{"formula": "Hg₂MnCl₆", "sg": "C2/m", "xc": "r²SCAN+U+rVV10", "electron effective mass me* along the b direction [m₀]": 0.40, "[101]-direction electron mass [m₀]": 0.43, "electron mass 23° off the [101̄] direction [m₀]": 0.48}
{"formula": "La(OH)₂I", "sg": "P2₁/m", "xc": "r2SCAN", "electron effective mass me* along the b direction [m₀]": 1.4, "me* (15° from c*) [m₀]": 2.5, "electron effective mass at 15° from the a axis [m₀]": 10}
{"formula": "TlSr₂MnO₅", "sg": "P4/mmm", "xc": "r²SCAN+U", "mn* parallel to the (001) plane [m₀]": 0.97, "electron effective mass along c [m₀]": 0.33}
{"formula": "BiCuO₂", "sg": "P2₁/m", "xc": "r²SCAN+rVV10", "me* (5° from c*) [m₀]": 0.31, "electron effective mass me* along the b direction [m₀]": 0.52, "electron effective mass at 5° from the a axis [m₀]": 0.58}